Calculated properties

Within LAK with a full core hole on r²SCAN geometries, an O atom (neighbours Ga at 1.82 Å (which has 4 O), Ga at 1.90 Å (4 O), Zn at 2.03 Å (4 O)) in gallium zinc oxide (amorphous, 5 Ga per 1 Zn) (defect-free, quenched sample 4, 1 eV broadening, energy scale calibrated to ZnO's measured peak) (remark: not checked against measurements; a learned potential made the glass) is found to have an O K-edge XANES peak height (absolute cross section, peak 1 of 4) of 1.09 Mb, a X-ray absorption cross-section σ at the 2nd of 4 O K-edge peaks of 1.00 Mb, an absolute height of the 3rd of 4 oxygen K-edge absorption peaks of 0.76 Mb and an O K-edge XAS peak cross-section (peak 4 of 4) of 0.40 Mb.
An O atom (neighbours Ga at 1.86 Å (which has 4 O), Ga at 1.87 Å (4 O), In at 2.18 Å (5 O)) in amorphous In-Ga-Zn oxide (In:Ga:Zn = 1:4:1) (defect-free, quenched sample 3, 1 eV broadening, energy scale calibrated to ZnO's measured peak) was studied in LAK with a full core hole on r²SCAN geometries (remark: not checked against measurements; a learned potential made the glass), where its O K-edge XANES peak height (absolute cross section, peak 1 of 3) equals 1.08 Mb, its X-ray absorption cross-section σ at the 2nd of 3 O K-edge peaks equals 1.05 Mb and its absolute height of the 3rd of 3 oxygen K-edge absorption peaks equals 0.41 Mb.
Within LAK with a full core hole on r²SCAN geometries, an O atom (of a hydroxyl; neighbours Zn at 1.94 Å (which has 4 O), Zn at 2.08 Å (4 O), Zn at 2.12 Å (4 O); H at 0.967 Å; 0.97 Å from the defect) at interstitial H (charge +1; as a hydroxyl; nearest metals Zn at 2.4 Å, Zn at 2.6 Å, Zn at 2.6 Å, Zn at 2.6 Å and Zn at 2.7 Å) in gallium zinc oxide (amorphous, 1 Ga per 5 Zn) (1 eV broadening, energy scale calibrated to ZnO's measured peak) (remark: not checked against measurements; a learned potential made the glass) is found to have an O K-edge XANES peak height (absolute cross section, peak 1 of 3) of 0.97 Mb, a X-ray absorption cross-section σ at the 2nd of 3 O K-edge peaks of 1.33 Mb and an absolute height of the 3rd of 3 oxygen K-edge absorption peaks of 0.45 Mb.
Within r²SCAN with a full core hole, an O atom (neighbours In at 2.07 Å (which has 5 O), In at 2.12 Å (5 O), In at 2.16 Å (5 O)) in amorphous InGaZnO4 of low density (4.75 g/cm³) (defect-free, quenched sample 8, 1 eV broadening, energy scale calibrated to ZnO's measured peak) (remark: not checked against measurements; a learned potential made the glass) is found to have an O K-edge XANES peak height (absolute cross section, peak 1 of 3) of 0.95 Mb, a X-ray absorption cross-section σ at the 2nd of 3 O K-edge peaks of 0.68 Mb and an absolute height of the 3rd of 3 oxygen K-edge absorption peaks of 0.76 Mb.
An O atom (neighbours Zn at 1.98 Å (which has 4 O), In at 2.07 Å (6 O), In at 2.25 Å (6 O)) in indium zinc oxide (amorphous, 2 In per 1 Zn) (defect-free, quenched sample 7, 1 eV broadening, energy scale calibrated to ZnO's measured peak) was studied in r²SCAN with half a core hole (remark: not checked against measurements; a learned potential made the glass), where its O K-edge XANES peak height (absolute cross section, peak 1 of 3) equals 0.95 Mb, its X-ray absorption cross-section σ at the 2nd of 3 O K-edge peaks equals 0.93 Mb and its absolute height of the 3rd of 3 oxygen K-edge absorption peaks equals 0.99 Mb.
Within r²SCAN with half a core hole, an O atom (neighbours Ga at 1.89 Å (which has 4 O), Zn at 1.99 Å (4 O), Zn at 2.00 Å (4 O), Zn at 2.11 Å (4 O)) in gallium zinc oxide (amorphous, 1 Ga per 2 Zn) (defect-free, quenched sample 6, 1 eV broadening, energy scale calibrated to ZnO's measured peak) (remark: not checked against measurements; a learned potential made the glass) is found to have an O K-edge XANES peak height (absolute cross section, peak 1 of 2) of 1.50 Mb and a X-ray absorption cross-section σ at the 2nd of 2 O K-edge peaks of 0.49 Mb.
An O atom (neighbours Ga at 1.82 Å (which has 4 O), Zn at 1.98 Å (4 O), In at 2.06 Å (4 O)) in amorphous phase of In-Ga-Zn-O with 1:3:6 cation stoichiometry (defect-free, quenched sample 7, 1 eV broadening, energy scale calibrated to ZnO's measured peak) was studied in LAK with a full core hole on r²SCAN geometries (remark: not checked against measurements; a learned potential made the glass), where its O K-edge XANES peak height (absolute cross section, peak 1 of 3) equals 0.90 Mb, its X-ray absorption cross-section σ at the 2nd of 3 O K-edge peaks equals 1.14 Mb and its absolute height of the 3rd of 3 oxygen K-edge absorption peaks equals 0.69 Mb.
An O atom (neighbours Ga at 1.84 Å (which has 4 O), Ga at 1.92 Å (5 O), In at 2.08 Å (6 O)) in amorphous phase of In-Ga-Zn-O with 3:2:1 cation stoichiometry (defect-free, quenched sample 3, 1 eV broadening, energy scale calibrated to ZnO's measured peak) was studied in LAK with a full core hole on r²SCAN geometries (remark: not checked against measurements; a learned potential made the glass), where its O K-edge XANES peak height (absolute cross section, peak 1 of 4) equals 0.87 Mb, its X-ray absorption cross-section σ at the 2nd of 4 O K-edge peaks equals 0.80 Mb, its absolute height of the 3rd of 4 oxygen K-edge absorption peaks equals 0.81 Mb and its O K-edge XAS peak cross-section (peak 4 of 4) equals 0.61 Mb.
Within r²SCAN with a full core hole, an O atom (of a hydroxyl; neighbours In at 2.13 Å (which has 6 O), In at 2.29 Å (6 O), In at 2.31 Å (5 O); H at 0.989 Å; 0.99 Å from the defect) at interstitial H (charge +1; as a hydroxyl; nearest metals In at 2.3 Å, In at 2.6 Å, In at 2.7 Å, In at 2.7 Å and Ga at 3.0 Å) in indium gallium oxide (amorphous, 2 In per 1 Ga) (1 eV broadening, energy scale calibrated to ZnO's measured peak) (remark: not checked against measurements; a learned potential made the glass) is found to have an O K-edge XANES peak height (absolute cross section, peak 1 of 3) of 0.98 Mb, a X-ray absorption cross-section σ at the 2nd of 3 O K-edge peaks of 0.99 Mb and an absolute height of the 3rd of 3 oxygen K-edge absorption peaks of 0.48 Mb.
An O atom (of a hydroxyl; neighbours Zn at 2.02 Å (which has 4 O), Zn at 2.04 Å (4 O), Zn at 2.20 Å (5 O); H at 0.972 Å; 0.97 Å from the defect) at interstitial H (charge +1; as a hydroxyl; nearest metals Zn at 2.4 Å, Zn at 2.4 Å, Zn at 2.6 Å, Zn at 2.7 Å and Zn at 2.7 Å) in amorphous In-Zn oxide (In:Zn = 1:5) (1 eV broadening, energy scale calibrated to ZnO's measured peak) was studied in r²SCAN with a full core hole (remark: not checked against measurements; a learned potential made the glass), where its absorption cross-section at the only O K-edge peak equals 1.50 Mb.
An O atom (neighbours Ga at 1.83 Å (which has 4 O), In at 2.03 Å (5 O), In at 2.24 Å (6 O)) in indium gallium oxide (amorphous, 1 In per 1 Ga) (defect-free, quenched sample 5, 1 eV broadening, energy scale calibrated to ZnO's measured peak) was studied in r²SCAN with a full core hole (remark: not checked against measurements; a learned potential made the glass), where its O K-edge XANES peak height (absolute cross section, peak 1 of 2) equals 1.11 Mb and its X-ray absorption cross-section σ at the 2nd of 2 O K-edge peaks equals 0.45 Mb.
An O atom (neighbours Zn at 2.00 Å (which has 4 O), Zn at 2.08 Å (6 O), In at 2.11 Å (5 O), In at 2.16 Å (5 O); 2.46 Å from the defect) at an O vacancy (charge +2; the missing O was bonded to 2 In and 1 Zn; nearest metals In at 2.3 Å, Zn at 2.6 Å, Zn at 2.8 Å, In at 2.9 Å and Zn at 3.2 Å) in amorphous phase of In-Ga-Zn-O with 2:1:2 cation stoichiometry (1 eV broadening, energy scale calibrated to ZnO's measured peak) was studied in r²SCAN with half a core hole (remark: not checked against measurements; a learned potential made the glass), where its O K-edge XANES peak height (absolute cross section, peak 1 of 2) equals 1.09 Mb and its X-ray absorption cross-section σ at the 2nd of 2 O K-edge peaks equals 0.86 Mb.
An O atom (of a hydroxyl; neighbours Zn at 1.92 Å (which has 4 O), Zn at 2.02 Å (4 O), In at 2.34 Å (6 O); H at 1.031 Å; 1.03 Å from the defect) at interstitial H (charge +1; as a hydroxyl; nearest metals Zn at 2.3 Å, Zn at 2.4 Å, Zn at 2.5 Å, In at 2.6 Å and Zn at 2.7 Å) in indium zinc oxide (amorphous, 1 In per 2 Zn) (1 eV broadening, energy scale calibrated to ZnO's measured peak) was studied in r²SCAN with half a core hole (remark: not checked against measurements; a learned potential made the glass; includes a lasting rearrangement of the glass), where its O K-edge XANES peak height (absolute cross section, peak 1 of 2) equals 0.91 Mb and its X-ray absorption cross-section σ at the 2nd of 2 O K-edge peaks equals 1.38 Mb.
An O atom (neighbours Zn at 1.91 Å (which has 4 O), Zn at 1.92 Å (4 O), In at 2.09 Å (6 O)) in indium zinc oxide (amorphous, 1 In per 3 Zn) (defect-free, quenched sample 6, 1 eV broadening, energy scale calibrated to ZnO's measured peak) was studied in r²SCAN with a full core hole (remark: not checked against measurements; a learned potential made the glass), where its O K-edge XANES peak height (absolute cross section, peak 1 of 2) equals 1.05 Mb and its X-ray absorption cross-section σ at the 2nd of 2 O K-edge peaks equals 0.87 Mb.
An O atom (of a hydroxyl; neighbours Ga at 1.87 Å (which has 4 O), Zn at 2.00 Å (4 O); H at 0.966 Å; 0.97 Å from the defect) at interstitial H (charge +1; as a hydroxyl; nearest metals Ga at 2.4 Å, Zn at 2.6 Å, Ga at 3.2 Å, Zn at 3.4 Å and Zn at 3.6 Å) in gallium zinc oxide (amorphous, 1 Ga per 1 Zn) (1 eV broadening, energy scale calibrated to ZnO's measured peak) was studied in r²SCAN with half a core hole (remark: not checked against measurements; a learned potential made the glass; includes a lasting rearrangement of the glass), where its O K-edge XANES peak height (absolute cross section, peak 1 of 3) equals 1.17 Mb, its X-ray absorption cross-section σ at the 2nd of 3 O K-edge peaks equals 1.25 Mb and its absolute height of the 3rd of 3 oxygen K-edge absorption peaks equals 0.44 Mb.
Within r²SCAN with half a core hole, an O atom (of a hydroxyl; neighbours Zn at 2.01 Å (which has 5 O), Zn at 2.01 Å (4 O), Zn at 2.02 Å (4 O); H at 0.971 Å; 0.97 Å from the defect) at interstitial H (charge +1; as a hydroxyl; nearest metals Zn at 2.2 Å, Zn at 2.4 Å, Zn at 2.4 Å, Zn at 2.5 Å and Zn at 3.2 Å) in amorphous In-Ga-Zn oxide (In:Ga:Zn = 2:1:3) (1 eV broadening, energy scale calibrated to ZnO's measured peak) (remark: not checked against measurements; a learned potential made the glass; includes a lasting rearrangement of the glass) is found to have an O K-edge XANES peak height (absolute cross section, peak 1 of 2) of 0.74 Mb and a X-ray absorption cross-section σ at the 2nd of 2 O K-edge peaks of 1.32 Mb.